Simulation summary

HSE06 hybrid DFT predicts that Bi2Cs4PbTe2Zn in Pccm has a calculated VBM–CBM gap of 0.68 eV.
r2SCAN meta-GGA gives Ga2MgP4Sn in I-4 a shear modulus of 41 GPa and a tensile modulus of 104 GPa.